First-principles data

Formula & Space group & Case & Method & Theoretical Eg [eV] \\
\hline
Nb6MnTl & Pm-3 & - & HISS & 0.00 \\
CdPbP2 & P-4m2 & - & hybrid DFT (HSE06) & 0.00 \\
C10H14MgN4O8 & P-1 & - & CAM-B3LYP & 8.07 \\
CoAu7Si2 & I4/mmm & in the CoPt7Si2 lattice & DFT (r2SCAN) & 0.00 \\
NbRhNi2 & P4/mmm & - & hybrid DFT (HSE06) & 0.00 \\
C6H4BBrO2 & C2/c & (001) biaxial strain, ε∥ = -2.25%, ε⊥ = 0 & TASK & 4.60 \\
Ta2TiMoSi4 & Pmm2 & +1% uniaxial strain along [010] & r2SCAN+SOC & 0.00 \\
Mn2GeIn & P4/mmm & - & hybrid DFT (HSE06) & 0.00 \\